DFT results

| crystal | case | functional | remark | result |
|---|---|---|---|---|
| α-cristobalite SiO2(101) with 4.9 Q3 silanols (single Si-OH) per nm² | reaction O-H* + Ta(NMe2)5 → O-Ta(NMe2)4* + HNMe2 (first ligand exchange), cell cross-section 1.63 nm² parallel to the surface | r²SCAN+rVV10 | the saddle may be that of another motion | zero-point correction to the activation barrier (from an intermediate) 0.00 eV; zero-point vibrational energy (ZPVE) correction to the TS energy, relative to the separated reactants -0.06 eV |
| bare amorphous HfO2 | ligand transfer O* + NbF5 → O-NbF4* + F*, which hands F to a top Hf atom (originally bonded to 5 O), 1.19 nm² cell | r²SCAN+rVV10 | a ligand has nearly transferred in the adsorbed state; one patch of a glass that a learned potential made | zero-point correction to the activation barrier from the adsorbed state -0.03 eV; ΔZPE of adsorption before reaction 0.06 eV |
| hydroxyl-terminated α-Al2O3(0001), 15.3 bridging OH per nm² | reaction O-H* + O-ZnEt* → (O)2Zn* + C2H6 (later ligand exchange; following O-H* + ZnEt2 → O-ZnEt* + C2H6; the grafted Zn is bonded to one O and two OH of the surface), cell cross-section 1.37 nm² parallel to the surface | r²SCAN+rVV10 | - | zero-point energy correction to the activation energy -0.15 eV; ZPE(separated products) − ZPE(initial state) -0.04 eV |
| W(110) at a terrace loading of 3.5 Cl/nm² | etch step *WCl + *Cl → WCl2(g) (the W is an adatom, and takes Cl from the terrace), simulation cell with a 1.13 nm² cross-section parallel to the surface | r²SCAN+rVV10 | - | ZPE correction to the activation energy -0.02 eV |
| H-passivated Si(001)-(2×1) with +1.5% biaxial in-plane strain | reaction GeH4(g) + H* → GeH3* + H2(g) (exchange with a surface group; the molecule's Ge atom gives one of its own H atoms to the leaving group, and takes the surface's) at a surface Si atom, cell cross-section 2.44 nm² parallel to the surface | r²SCAN+rVV10 | - | zero-point energy correction to the activation energy from the adsorbed state -0.12 eV; zero-point vibrational energy (ZPVE) correction to the TS energy, relative to the separated reactants -0.09 eV; zero-point correction to E_ads before reaction 0.03 eV; zero-point energy correction to the reaction energy from the separated reactants to the separated products -0.11 eV |
| clean InP(110) | reaction Zn(CH3)2(g) → ZnCH3* + CH3* (dissociative adsorption; ZnCH3 goes to the P atom and CH3 to the In atom) at two top atoms that surface each other across a trough (bare In and bare P), 1.47 nm² cell | r²SCAN+rVV10 | - | zero-point energy correction to the activation energy from the adsorbed state 0.00 eV; zero-point vibrational energy (ZPVE) correction to the TS energy, relative to the separated reactants 0.01 eV; zero-point correction to E_ads before reaction 0.01 eV; zero-point energy correction to the reaction energy from the separated reactants to the product 0.04 eV |
| uncovered Ge(100)-p(2×2) with buckled surface dimers | reaction MoO2Cl* → MoO2* + Cl* (further dissociation; following MoO2Cl2 → MoO2Cl* + Cl*; the grafted Mo is bonded to three Ge of the surface), cell cross-section 1.28 nm² parallel to the surface | r²SCAN+rVV10 | - | zero-point energy correction to the activation energy -0.01 eV; difference in zero-point energy between products and reactants (products minus reactants) 0.00 eV |
| otherwise H-terminated 4H-SiC(000-1) | reaction SiH3Cl(g) → SiH3* + Cl* (dissociative adsorption) at two neighbouring top atoms (bare C and bare C), cell cross-section 0.98 nm² parallel to the surface | r²SCAN+rVV10 | its electronic state is in doubt | zero-point energy correction to the activation energy from the adsorbed state -0.05 eV; zero-point vibrational energy (ZPVE) correction to the TS energy, relative to the separated reactants -0.03 eV |
| hydroxyl-covered (0001) face of hexagonal La2O3 with an areal density of 10.0 OH nm⁻² | reaction O-Hf(C5H5)(NMe2)2* + H2O → O-Hf(C5H5)(NMe2)(OH)* + HNMe2 (co-reactant's ligand exchange; following O-H* + HfCp(NMe2)3 → O-Hf(C5H5)(NMe2)2* + HNMe2; the grafted Hf is bonded to one O and one OH of the surface), cell cross-section 1.20 nm² parallel to the surface | r²SCAN+rVV10 | - | zero-point energy correction to the activation energy from the adsorbed state 0.06 eV; zero-point vibrational energy (ZPVE) correction to the TS energy, relative to the separated reactants 0.15 eV; zero-point correction to E_ads before reaction 0.09 eV |
| bare TiN(100) | etch step *NH + HF(g) → F (on 1 Ti) + *NH-H (HF splitting its H-F bond; once the site has reacted with 1 HF), 1.16 nm² cell | r²SCAN+rVV10 | - | zero-point correction to the activation barrier from the adsorbed state -0.03 eV; ZPE correction to ETS (referenced to separated reactants) 0.00 eV; ΔZPE of adsorption before reaction 0.03 eV; zero-point energy correction to the reaction energy, from separated reactants to product 0.12 eV |
| 2×1-reconstructed clean Si(001) surface at −1.5% biaxial in-plane strain | reaction As (second layer) + Si (top layer) → As (top layer) + Si (second layer) (direct exchange between the top two layers; the two bonded atoms swap places directly, with no adatom or vacancy to help), cell cross-section 2.29 nm² parallel to the surface | r²SCAN+rVV10 | - | zero-point energy correction to the activation energy -0.03 eV; difference in zero-point energy between products and reactants (products minus reactants) 0.02 eV |
| otherwise H-covered Si(001)-2×1 | reaction SiH2Cl* + H* → SiH2* + HCl(g) (elimination from an adsorbed fragment; the group's Cl leaves with the other site's H) at the two atoms of one dimer (Ge-SiH2Cl and Ge-H), 2.36 nm² cell | r²SCAN+rVV10 | - | ΔE_ZPE for the forward barrier, measured from the beginning of the path -0.07 eV |